Calculated properties

[r2SCAN] Sn2GeSi in C2, +1.2% uniaxial strain along [100]: strain energy per atom = 1.231 meV per atom, σ_uniaxial (tensile > 0) = 1.175 GPa
[MACE-MPA-0+D3(BJ) (machine-learned potential)] CaAgSeCl in R-3m, No. 166, +3% (0001) biaxial strain: strain energy per atom = 8.091 meV per atom, mean in-plane stress σ∥ (positive = tensile) = 1.742 GPa
[r2SCAN] Mg2Ge2PBi3 in C2, No. 5, shear strain of +4.5% between the [001] and [010] directions: strain energy per atom = 3.734 meV per atom, τ_shear = 0.886 GPa
[MACE-MPA-0 (machine-learned potential)] SrCO3 in R3m, -1.5% biaxial strain in the (11-20) plane: strain energy per atom = 1.882 meV per atom, mean in-plane stress σ∥ (positive = tensile) = -1.503 GPa
[SOGGA11] chalcopyrite ZnSiP2 in I-42d, No. 122, (001) biaxial strain, ε∥ = +1.5%, ε⊥ = 0: strain energy per atom = 4.695 meV per atom, mean in-plane stress σ∥ (positive = tensile) = 2.759 GPa
[r2SCAN] GaPSSe3 in P1, No. 1, +0.5% (001) biaxial strain: strain energy per atom = 0.081 meV per atom, mean in-plane stress σ∥ (positive = tensile) = 0.098 GPa
[PBEsol] Ga2Te5 in I4/m, No. 87, ε = +2.25% along [100], all other strain components zero: strain energy per atom = 1.853 meV per atom, σ_uniaxial (tensile > 0) = 1.017 GPa
[HSE12s] NiCuSn4 in P4/mmm, No. 123, shear strain of +3.6% between the [110] and [001] directions (remark: doubtful): strain energy per atom = 2.034 meV per atom
[r2SCAN] Al3PAs2 in P3m1, No. 156, ε = +2% along [1-100], all other strain components zero: strain energy per atom = 4.103 meV per atom, σ_uniaxial (tensile > 0) = 2.956 GPa
[PBEsol] MgLa2SiO6 in I4/m, +2.4% biaxial strain in the (001) plane, other dimensions held: strain energy per atom = 15.45 meV per atom, mean in-plane stress σ∥ (positive = tensile) = 8.804 GPa
[r2SCAN] Ruddlesden-Popper Sr2TiO4 in I4/mmm, +1% biaxial strain in the (110) plane: strain energy per atom = 2.133 meV per atom, mean in-plane stress σ∥ (positive = tensile) = 2.702 GPa
[r²SCAN+D3(BJ)] Sn2S3Se in P-1, No. 2, +1.6% (100) biaxial strain: strain energy per atom = 5.621 meV per atom, mean in-plane stress σ∥ (positive = tensile) = 2.263 GPa
[r2SCAN] In2AlBAs4 in Amm2, +2.25% biaxial strain in the (001) plane: strain energy per atom = 7.494 meV per atom, mean in-plane stress σ∥ (positive = tensile) = 2.254 GPa
[PET-OMat-S (machine-learned potential)] Li2TaNbO6 in Amm2, No. 38, +0.5% (001) biaxial strain: strain energy per atom = 0.304 meV per atom, mean in-plane stress σ∥ (positive = tensile) = 0.699 GPa
[PET-OMat-S (machine-learned potential)] YAlN2 in P3m1, No. 156, +1.5% axial strain in the [1-100] direction: strain energy per atom = 1.108 meV per atom, σ_uniaxial (tensile > 0) = 1.617 GPa
[r²SCAN+rVV10] Al2AsSb in P3m1, No. 156, +0.5% (0001) biaxial strain: strain energy per atom = 0.575 meV per atom, mean in-plane stress σ∥ (positive = tensile) = 0.722 GPa
[PET-OMAD-S (machine-learned potential)] cubic antiperovskite Sr3PbO, +2% (110) biaxial strain: strain energy per atom = 6.808 meV per atom, mean in-plane stress σ∥ (positive = tensile) = 1.978 GPa
[rigid-ion Morse (force field)] Ruddlesden–Popper Sr3Ti2O7, shear strain of +0.75% between the [100] and [001] directions: strain energy per atom = 0.147 meV per atom, τ_shear = 0.487 GPa
[r2SCAN] KLuO2 in P63/mmc, No. 194, shear strain of +4.5% between the [1-100] and [11-20] directions: strain energy per atom = 7.631 meV per atom, τ_shear = 3.571 GPa
[PBEsol] SiGe in R-3m, No. 166, +3% (11-20) biaxial strain: strain energy per atom = 21.02 meV per atom, mean in-plane stress σ∥ (positive = tensile) = 5.026 GPa
[Stillinger-Weber (force field)] CdHg2ZnS4 in Cm, No. 8, -0.5% axial strain in the [100] direction: strain energy per atom = 0.143 meV per atom, σ_uniaxial (tensile > 0) = -0.391 GPa
[MACE-MPA-0 (machine-learned potential)] Ba3OS2 in P-3m1, No. 164, +1.6% axial strain in the [1-100] direction: strain energy per atom = 0.855 meV per atom, σ_uniaxial (tensile > 0) = 0.569 GPa
[mBEEF] MgCd3S4 in R3m, -1.5% biaxial strain in the (10-10) plane: strain energy per atom = 3.524 meV per atom, mean in-plane stress σ∥ (positive = tensile) = -1.304 GPa
[BEEF-vdW] beta-SrCN2 in R-3m, No. 166, shear strain of +5.4% between the [11-20] and [0001] directions: strain energy per atom = 0.963 meV per atom, τ_shear = 0.349 GPa